{"compound": "HfO2(100) (P42/nmc)/FeSi(110) (P213)", "method": "r2SCAN+rVV10 with HSE06 band edges", "valence offset (film less substrate) [eV]": -3.37, "conduction offset (film less substrate) [eV]": 1.48}
{"compound": "Cu2ZnSiTe4(001) (I-42m)/AgAlSe2(101) (I-42d)", "method": "r2SCAN+rVV10 with HSE06 band edges", "valence offset (film less substrate) [eV]": 0.91, "conduction offset (film less substrate) [eV]": -0.53}
{"compound": "CaO(100) (Fm-3m)/GaN(11-20) (P63mc)", "method": "r2SCAN+rVV10 with dielectric-dependent hybrid r2SCAN band edges", "remark": "this method missed its lab check", "valence offset (film less substrate) [eV]": -1.24, "conduction offset (film less substrate) [eV]": 1.78, "experiment": "the interface of GaN with CaO: valence band offset 1 eV (GaN's edge is the higher, film, XPS), conduction band offset 2.5 eV (CaO's edge is the higher, film, XPS)"}
{"compound": "AgI(110) (F-43m)/InGaSb2(100) (P-4m2) [zincblende (110)], lattice match 3", "method": "r2SCAN+rVV10 with HSE06 band edges", "remark": "this method missed its lab check", "valence offset (film less substrate) [eV]": -1.02, "conduction offset (film less substrate) [eV]": 1.14}
{"compound": "InAs(110) (F-43m)/CdZnTe2(100) (P-4m2) [zincblende (110)], lattice match 3", "method": "r2SCAN+rVV10 with HSE06 band edges", "remark": "this method missed its lab check", "valence offset (film less substrate) [eV]": 0.14, "conduction offset (film less substrate) [eV]": -1.10}
{"compound": "AgInSe2(103) (I-42d)/CuGaTe2(103) (I-42d), lattice match 2", "method": "r2SCAN+rVV10 with HSE06 band edges", "remark": "not checked against measurements", "valence offset (film less substrate) [eV]": -0.68, "conduction offset (film less substrate) [eV]": -1.00}
{"compound": "Fm-3m NiO(100) on P21/c SrBiO3(010)", "method": "r2SCAN+rVV10 with HSE06 band edges", "valence offset (film less substrate) [eV]": -0.93, "conduction offset (film less substrate) [eV]": 2.61}
{"compound": "Sr2ZnN2(001) (I4/mmm)/Si3Ge(110) (P-4m2) [diamond structure (100)]", "method": "r2SCAN+rVV10 with HSE06 band edges", "valence offset (film less substrate) [eV]": -0.83, "conduction offset (film less substrate) [eV]": -0.03}
{"compound": "R-3m Ca2PI(10-14) on P4/nmm LaOBr(001)", "method": "r2SCAN+rVV10 with HSE06 band edges", "valence offset (film less substrate) [eV]": 3.36, "conduction offset (film less substrate) [eV]": 0.66}
{"compound": "BaTiO3(110) (P4mm)/YPtSb(110) (F-43m)", "method": "r2SCAN+rVV10 with HSE06 band edges", "valence offset (film less substrate) [eV]": -3.58, "conduction offset (film less substrate) [eV]": -0.93}
{"compound": "RhF3(01-12) (R-3c)/ZnO(10-10) (P63mc)", "method": "r2SCAN+rVV10 with HSE06 band edges", "valence offset (film less substrate) [eV]": -0.41, "conduction offset (film less substrate) [eV]": 0.27}
{"compound": "Bi4Ge3O12(100) (I-43d)/SrO2(001) (I4/mmm)", "method": "r2SCAN+rVV10 with HSE06 band edges", "valence offset (film less substrate) [eV]": -1.31}
{"compound": "SnF4(001) (I4/mmm)/RuS2(100) (Pa-3)", "method": "r2SCAN+rVV10 with HSE06 band edges", "valence offset (film less substrate) [eV]": -4.86, "conduction offset (film less substrate) [eV]": -1.06}
{"compound": "I-42d CdSnAs2(100) on I-42d CuInTe2(001), fit 2", "method": "r2SCAN+rVV10", "remark": "not checked against measurements", "valence offset (film less substrate) [eV]": -0.67, "conduction offset (film less substrate) [eV]": -0.96}
{"compound": "SrTiO3(110) (Pm-3m)/AgInO2(01-12) (R-3m)", "method": "r2SCAN+rVV10 with HSE06 band edges", "valence offset (film less substrate) [eV]": -0.88, "conduction offset (film less substrate) [eV]": 0.84}
{"compound": "ZnTe(110) (F-43m)/Mg2V2O7(001) (P-1)", "method": "r2SCAN+rVV10 with HSE06 band edges", "valence offset (film less substrate) [eV]": 3.51, "conduction offset (film less substrate) [eV]": 1.32}
{"compound": "BaMg2P2(0001) (P-3m1)/Ga2O3(0001) (R-3c)", "method": "r2SCAN+rVV10 with HSE06 band edges", "valence offset (film less substrate) [eV]": 3.23, "conduction offset (film less substrate) [eV]": 0.36}
{"compound": "BiNbO4(010) (Pnna)/NdBO3(011) (Pnma)", "method": "r2SCAN+rVV10 with HSE06 band edges", "remark": "4f levels left out", "valence offset (film less substrate) [eV]": 0.52, "conduction offset (film less substrate) [eV]": -1.76}
{"compound": "Cu3TaS4(110) (P-43m)/K2SO4(001) (Pnma)", "method": "r2SCAN+rVV10 with HSE06 band edges", "valence offset (film less substrate) [eV]": 2.34, "conduction offset (film less substrate) [eV]": -2.39}
{"compound": "PbSe(110) (Fm-3m)/Ta3N5(001) (Cmcm)", "method": "r2SCAN+rVV10 with HSE06 band edges", "valence offset (film less substrate) [eV]": 0.85}
{"compound": "Na2S5(011) (Pnma)/Bi2O3(010) (P21/c)", "method": "r2SCAN+rVV10 with HSE06 band edges", "valence offset (film less substrate) [eV]": 0.54}
{"compound": "InAs(100) (F-43m)/Ca4Al6O13(100) (I-43m)", "method": "r2SCAN+rVV10 with HSE06 band edges", "valence offset (film less substrate) [eV]": 2.89, "conduction offset (film less substrate) [eV]": -2.42}
{"compound": "Au2O3(010) (Fdd2)/Gd3GaO6(110) (Cmc21)", "method": "r2SCAN+rVV10 with HSE06 band edges", "remark": "4f levels left out", "valence offset (film less substrate) [eV]": 0.31, "conduction offset (film less substrate) [eV]": -2.51}
{"compound": "In2O3(100) (Ia-3)/BP(100) (F-43m)", "method": "r2SCAN+rVV10 with HSE06 band edges", "valence offset (film less substrate) [eV]": -2.77, "conduction offset (film less substrate) [eV]": -2.12}